Computed values

1. undercoordinated Si atom with three O neighbours near the interface in model 2 of SiO2 on Si(001), 2.6 Å into the amorphous SiO2 from interface 1, total charge 0, reaction: Si• + HF → Si-F + H: r2SCAN + transition-state theory with a kT/h prefactor (remark: one path at one site in one model; the released atom ends up bonded, not free; the reactants have a lower arrangement; not checked against measurements) decadic logarithm of the forward rate constant in 1/s, corrected for zero-point energy, at 125 °C 9.9, decadic logarithm of the forward rate constant in 1/s, corrected for zero-point energy, at 400 °C 11.4
2. Si_3≡C• defect near the interface of SiO2 on the polar faces of 4H-SiC, 0.8 Å into the 4H-SiC from interface 2, the C face, (000-1), of 4H-SiC against SiO2, total charge 0, reaction: C-H → bare C + H on a nearby anion: HSE06 + transition-state theory with a kT/h prefactor (remark: one path at one site in one model; this method missed its lab check) decadic logarithm of the forward rate constant in 1/s, corrected for zero-point energy, at 125 °C -19.8, decadic logarithm of the forward rate constant in 1/s, corrected for zero-point energy, at 400 °C -6.2
3. near-interface oxygen vacancy in a-SiO2/a-InGaZnO4, structural model 2, 1.8 Å into the amorphous SiO2 from interface 1, total charge 0, reaction: Si-Si + HCl → Si-Cl + H-Si: r2SCAN + transition-state theory with a kT/h prefactor (remark: one path at one site in one model; may include a change elsewhere in the stack; not checked against measurements) decadic logarithm of the forward rate constant in 1/s, corrected for zero-point energy, at 125 °C 9.6, decadic logarithm of the forward rate constant in 1/s, corrected for zero-point energy, at 400 °C 11.2, decadic logarithm of the ZPVE-corrected rate constant of the reverse reaction in s⁻¹ at 125 °C -30.9, decadic logarithm of the ZPVE-corrected rate constant of the reverse reaction in s⁻¹ at 400 °C -12.8
4. a Si dangling bond (backed by three O) near the interface of SiO2 on Si0.75Ge0.25(001) strained to Si, 3.6 Å into the amorphous SiO2 from interface 2, total charge 0, reaction: Si-H + H2O → Si-OH + H2: r2SCAN+rVV10 + transition-state theory with a kT/h prefactor (remark: one path at one site in one model; not checked against measurements) decadic logarithm of the forward rate constant in 1/s, corrected for zero-point energy, at 125 °C -4.2, decadic logarithm of the forward rate constant in 1/s, corrected for zero-point energy, at 400 °C 3.0